formula	symmetry	system	method	remark	result	experiment
ordered Hf<sub>0.5</sub>Ti<sub>0.5</sub>O<sub>2</sub>	P4/nbm	-	PBEsol	-	atomic volume 10.2 Å³/atom	-
ordered Zr<sub>0.5</sub>Ti<sub>0.5</sub>WN	Amm2	-	PET-MAD-S 1.6 (machine-learned potential)	without LO-TO splitting	maximum zone-center phonon frequency (no LO-TO splitting) 739 1/cm	-
CoAgCuPd	P3m1	-	MACE-MPA-0 (machine-learned potential)	-	elastic tensor component C<sub>44</sub> 27.92 GPa; frequency of the highest optical mode at Γ in the computed cell 268.0 1/cm; Poisson's ratio (Voigt–Reuss–Hill average) 0.355; isotropic aggregate V<sub>P</sub> 4.115 km/s; transverse wave speed c<sub>T</sub> in a polycrystalline solid 1.952 km/s; θ<sub>D</sub> from elastic constants 260.0 K	-
In<sub>2</sub>AlGa<sub>3</sub>Sb<sub>2</sub>As<sub>4</sub>	C2	-	r2SCAN	-	crystal density 5.239 g/cm^3; average nearest-neighbor distance ⟨d<sub>NN</sub>⟩ 2.542 Å; lattice parameter along the a axis 5.963 Å; b-axis length 18.00 Å; c lattice constant 5.961 Å; interaxial angle β in the conventional cell 90.38 deg	-
(10-10) ε-tantalum(III) nitride surface	P-62m	7.5 Å slab	PBEsol	-	average nearest-neighbor distance ⟨d<sub>NN</sub>⟩ 2.074 Å; separation of the film's two opposite outermost atomic planes 5.582 Å; minimum interatomic distance 2.040 Å	-
LaY	P3m1	-	PBEsol	-	electronic DOS in a window of about ±0.4 eV centered on the Fermi energy 1.580 states/eV per atom	-
gallium mononitride (GaN)	-	(10-10) surface, 5.5 Å slab	PBEsol	-	IP 5.79 eV	GaN (P63mc): ionisation energy = 7.5 eV (p-type; sum of electron affinity and band gap)
O3-NaScO<sub>2</sub>	R-3m	neutral vacant oxygen site (Vac<sub>O</sub>), supercell size: 28 atoms, reference: pure elements	PBE	-	defect formation energy 6.58 eV	-